First-principles data

r2SCAN meta-GGA predicts that D022 NbPd$_{3}$ (+2.4% isotropic strain within the (001) plane) has a density of states within about 0.2 eV of the Fermi level of 0.479 states/eV per atom, a mean Fermi velocity of 4.501 10⁵ m/s, an energy relative to the unstrained cell of 14.81 meV/atom and a mean in-plane stress, positive in tension of 6.198 GPa.
PET-OMAD-S (machine-learned potential) gives Y$_{4}$Pt$_{4}$GaSn (P4/mbm, No. 127) a formation energy of -1.1 eV/atom.
HISS gives CeNi (Cmcm, No. 63) (ε_[010] = +0.5%, uniaxial) a density of states within about 0.2 eV of the Fermi level of 0.604 states/eV per atom and a mean Fermi velocity of 3.249 10⁵ m/s.
HSE06 hybrid DFT gives Cu4Hg2SiGeS4Se4 (P1) (-2.4% biaxial strain in the (010) plane) a computed smallest direct gap of 1.131 eV, an energy relative to the unstrained cell of 10.61 meV/atom and a mean in-plane stress, positive in tension of -3.237 GPa.
PET-MAD-S 1.6+D3(BJ) (machine-learned potential) gives Li2AgF3 (P-3m1) a volume of 10 Å³/atom.
PET-OMat-S (machine-learned potential) predicts that Sr$_{3}$V$_{2}$Se$_{7}$ (I4/mmm, No. 139) (pressure: 1.5 GPa) has a volume of 25 Å³/atom.
SCAN predicts that Hg$_{2}$Cd$_{2}$S$_{3}$Te (P4mm, No. 99) has a computed band gap of 0.0 eV.
SevenNet-l3i5 (machine-learned potential) predicts that Sc7Ni2Te2 (Imm2) (+3% uniaxial strain along [100], other dimensions held) has an energy relative to the unstrained cell of 5.422 meV/atom and a uniaxial stress, positive in tension of 2.638 GPa.